Calculated properties

tetragonal EuTi2Bi2O [P4/mmm] by r²SCAN -> volume 22.7 Å³ per atom
tetragonal FeCo2 [P4/mmm] by r²SCAN -> bulk modulus 200 GPa